With r2SCAN, we obtain for cubic Ba4NaSb3O12 [Im-3m, no. 229] a mean phonon frequency (Na) of 253 cm-1, a mean phonon frequency (Ba) of 104 cm-1, a mean phonon frequency (Sb) of 231 cm-1 and a mean phonon frequency (O) of 386 cm-1. With r2SCAN+U, we obtain for tetragonal TiCrBiO6 [P42nm, no. 102] a rms displacement at 298 K (O, c) of 0.066 Å and a rms displacement at 298 K (O, perpendicular to c) of 0.080 Å. Calculations on Cs2NaCo(CN)6 [P21/c] with r2SCAN yield a rms displacement along one axis at 0 K (Cs) of 0.057 Å, a rms displacement along one axis at 0 K (Na) of 0.068 Å, a rms displacement along one axis at 0 K (Co) of 0.045 Å, a rms displacement along one axis at 0 K (C) of 0.069 Å and a rms displacement along one axis at 0 K (N) of 0.088 Å. Calculations on monoclinic Ag2SiTe3 [Cc, no. 9] with r2SCAN and r2SCAN+rVV10 (remark: signs depend on the cell's orientation) yield an ions' part of the Pockels coefficient (r11) of -2.35 pm/V, an ions' part of the Pockels coefficient (r42) of -0.84 pm/V, an ions' part of the Pockels coefficient (r62) of 0.51 pm/V, an ions' part of the Pockels coefficient (r23) of 0.02 pm/V, an ions' part of the Pockels coefficient (r21) of 0.64 pm/V and an ions' part of the Pockels coefficient (r13) of -1.02 pm/V. Calculations on Mg2SnSiP4 [I-4] (at 300 K) with r2SCAN yield a lattice thermal conductivity of 17 W/(m K), an isotopically pure lattice thermal conductivity of 18 W/(m K), a lattice thermal conductivity in 100 nm grains of 6.8 W/(m K), a lattice thermal diffusivity of 11 mm²/s, an isochoric heat capacity of 1.55 MJ/(m³ K) and a heat capacity weighted anharmonic linewidth percent of frequency of 0.60. With r2SCAN+rVV10, we obtain for KHg2O2I [P6222] a formation energy of -0.87 eV/atom. Calculations on trigonal Cu2YLiP2 [P-3m1, no. 164] with HSE06 + SOC yield a undoped conductivity over relaxation time (300 K) of 39 ×10¹⁸ per Ω m s, a undoped conductivity over relaxation time (600 K) of 40 ×10¹⁸ per Ω m s and a undoped conductivity over relaxation time (900 K) of 44 ×10¹⁸ per Ω m s. Calculations on YbAgO2 [R-3m] with r2SCAN yield a magnetic moment of 0.00 μB/atom. With r2SCAN, we obtain for Ruddlesden–Popper In2La2BaO7 an energy above hull of 0.0 meV/atom, a cohesive energy of 5.70 eV/atom and a density of 6.85 g/cm³. With r2SCAN, we obtain for Ba2ZnTeO6 [Fm-3m] a nearest neighbours (Te–O) of 1.94 Å, a nearest neighbours (Zn–O) of 2.13 Å and a nearest neighbours (Ba–O) of 2.88 Å. With r2SCAN + SOC, we obtain for n-type conduction in monoclinic AuAsO3 [C2/m, no. 12] (remark: The undoped crystal's own electrons and holes change the coefficient by 10 μV/K or more up to 10²⁰ per cm³ at 300 K, up to 10²⁰ at 600 K and up to 10²⁰ at 900 K, and the second set's often at heavier doping and lower temperature too. Those values hang on the overlap, and on giving electrons and holes the same relaxation time. r2SCAN can close a real gap. HSE06 gives these bands a gap of 0.30 eV) a Seebeck coefficient at 900 K (doping 1e+18 per cm³) of -21 μV/K, a Seebeck coefficient at 900 K (doping 1e+19 per cm³) of -24 μV/K, a Seebeck coefficient at 900 K (doping 1e+20 per cm³) of -50 μV/K and a Seebeck coefficient at 900 K (doping 1e+21 per cm³) of -54 μV/K. Calculations on monoclinic SrCaO4 [C2, no. 5] with r2SCAN yield a vibrational free energy (50 K) of 57 meV/atom, a vibrational free energy (100 K) of 56 meV/atom, a vibrational free energy (200 K) of 46 meV/atom, a vibrational free energy (298 K) of 27 meV/atom, a vibrational free energy (600 K) of -70 meV/atom and a vibrational free energy (1000 K) of -254 meV/atom. With r2SCAN+rVV10, we obtain for CsBi2CuS4 [Cmc21] a mean on site force constant (Cs) of 39 N/m, a mean on site force constant (Bi) of 87 N/m, a mean on site force constant (Cu) of 59 N/m and a mean on site force constant (S) of 81 N/m. Calculations on orthorhombic Ga2BaTe2Se2 [Cccm, no. 66] with r2SCAN+rVV10 and r2SCAN yield a strongest Raman line of 174 cm-1, a strongest Raman line percent of area of 35, a strongest Raman line efficiency of 5500 ×10⁻⁹ per cm per sr, a total Raman efficiency of 16000 ×10⁻⁹ per cm per sr and a mean electronic permittivity of 6.45. Calculations on n-type conduction in trigonal Nb2Ba4O9 [P-3m1, no. 164] with r2SCAN + SOC yield a Seebeck coefficient at 300 K (doping 1e+18 per cm³) of -657 μV/K, a Seebeck coefficient at 300 K (doping 1e+19 per cm³) of -459 μV/K, a Seebeck coefficient at 300 K (doping 1e+20 per cm³) of -267 μV/K and a Seebeck coefficient at 300 K (doping 1e+21 per cm³) of -96 μV/K. Calculations on Na4HgP2 [R-3m] (at 300 K) with r2SCAN+rVV10 yield a lattice thermal conductivity of 2.4 W/(m K), an isotopically pure lattice thermal conductivity of 2.4 W/(m K), a lattice thermal conductivity in 100 nm grains of 1.8 W/(m K), a lattice thermal diffusivity of 1.6 mm²/s, an isochoric heat capacity of 1.52 MJ/(m³ K) and a heat capacity weighted anharmonic linewidth percent of frequency of 3.7. Calculations on BaZrSi3O9 [P-6c2] with r2SCAN yield a highest polar longitudinal frequency of 1100 cm-1. Calculations on triclinic Y5La3O12 [P1, no. 1] with r2SCAN yield a strongest Raman line of 347 cm-1, a strongest Raman line percent of area of 12, a strongest Raman line efficiency of 41 ×10⁻⁹ per cm per sr, a total Raman efficiency of 340 ×10⁻⁹ per cm per sr and a mean electronic permittivity of 3.87. With r2SCAN+rVV10, we obtain for TlNdSe2 [R-3m] (remark: without LO-TO splitting) a highest zone-center phonon of 161 cm-1. With r2SCAN, we obtain for orthorhombic AlAgLa2S5 [Cmc21, no. 36] (remark: signs depend on the cell's orientation) an ions' part of the Pockels coefficient (r23) of 0.55 pm/V, an ions' part of the Pockels coefficient (r42) of 0.46 pm/V, an ions' part of the Pockels coefficient (r33) of 0.76 pm/V, an ions' part of the Pockels coefficient (r13) of 0.53 pm/V and an ions' part of the Pockels coefficient (r51) of 0.15 pm/V. Calculations on CuAu-I AlGaAs2 with r2SCAN (remark: signs depend on the cell's orientation) yield a Pockels coefficient (r13) of 1.69 pm/V and a Pockels coefficient (r51) of 1.64 pm/V. Calculations on n-type conduction in trigonal WAlScO6 [P-31c, no. 163] with HSE06 + SOC yield a highest power factor over relaxation time (300 K) of 15 ×10¹⁰ W/(m K² s), a highest power factor over relaxation time (600 K) of 25 ×10¹⁰ W/(m K² s) and a highest power factor over relaxation time (900 K) of 26 ×10¹⁰ W/(m K² s). With r2SCAN+rVV10 and r2SCAN, we obtain for orthorhombic GaBi3S6 [Cmc21, no. 36] a strongest Raman line of 196 cm-1, a strongest Raman line percent of area of 14, a strongest Raman line efficiency of 1800 ×10⁻⁹ per cm per sr, a total Raman efficiency of 13000 ×10⁻⁹ per cm per sr and a mean electronic permittivity of 11.01. Calculations on n-type conduction in monoclinic GaInTe3 [Cc, no. 9] with r2SCAN + SOC (remark: The undoped crystal's own electrons and holes change the coefficient by 10 μV/K or more up to 10¹⁸ per cm³ at 900 K, and the second set's often at heavier doping and lower temperature too. Those values hang on the gap, and on giving electrons and holes the same relaxation time. r2SCAN usually makes a gap too narrow. HSE06 gives these bands a gap of 1.18 eV) yield a highest power factor over relaxation time (with a coefficient of at least 100 microvolt per K, 600 K) of 34 ×10¹⁰ W/(m K² s). Calculations on PbFCl-type CaHCl [P4/nmm, no. 129] (for T = 600 K) with r2SCAN yield a lattice thermal conductivity (a) of 2.9 W/(m K), a lattice thermal conductivity (b) of 2.9 W/(m K) and a lattice thermal conductivity (c) of 1.6 W/(m K). With r2SCAN, we obtain for trigonal Ba2BO3Br [P-3m1, no. 164] (for T = 300 K) a lattice thermal conductivity within one 100 nm grain (a) of 1.6 W/(m K), a lattice thermal conductivity within one 100 nm grain (b) of 1.6 W/(m K) and a lattice thermal conductivity within one 100 nm grain (c) of 0.74 W/(m K). Calculations on holes in InN [F-43m] with r2SCAN + SOC (remark: The undoped crystal's own electrons and holes change the coefficient by 10 μV/K or more up to 10²⁰ per cm³ at 300 K, up to 10²⁰ at 600 K and up to 10²⁰ at 900 K, and the second set's often at heavier doping and lower temperature too. Those values, of which some even have their sign reversed, hang on the gap, and on giving electrons and holes the same relaxation time. r2SCAN can close a real gap. HSE06 gives these bands a gap of 0.48 eV) yield a Seebeck coefficient at 300 K (doping 1e+18 per cm³) of -37 μV/K, a Seebeck coefficient at 300 K (doping 1e+19 per cm³) of 131 μV/K, a Seebeck coefficient at 300 K (doping 1e+20 per cm³) of 221 μV/K and a Seebeck coefficient at 300 K (doping 1e+21 per cm³) of 79 μV/K. With r2SCAN, we obtain for hexagonal CuLa3SiSe7 [P63, no. 173] (remark: signs depend on the cell's orientation) a second-harmonic coefficient (d31) of 5.46 pm/V and a second-harmonic coefficient (d33) of -1.13 pm/V. Calculations on holes in monoclinic PtMgY2O6 [P21/c, no. 14] with r2SCAN + SOC yield a Seebeck coefficient at 300 K (doping 1e+18 per cm³) of 606 μV/K, a Seebeck coefficient at 300 K (doping 1e+19 per cm³) of 408 μV/K, a Seebeck coefficient at 300 K (doping 1e+20 per cm³) of 220 μV/K and a Seebeck coefficient at 300 K (doping 1e+21 per cm³) of 86 μV/K. With r2SCAN, we obtain for monoclinic LiKSi2O5 [P21, no. 4] (for T = 600 K) a median free path (heat carriers) of 1.1 nm, a median speed (heat carriers) of 2.3 km/s and a median lifetime (heat carriers) of 0.50 ps. With r2SCAN, we obtain for TbSF [P4/nmm] (at 600 K) a frequency below which heat is carried in 100 nm grains (50%) of 78 cm-1 and a frequency below which heat is carried in 100 nm grains (90%) of 247 cm-1. With r2SCAN+rVV10, we obtain for Ba3LaInS6 [R-3c] a calculated band gap of 2.78 eV.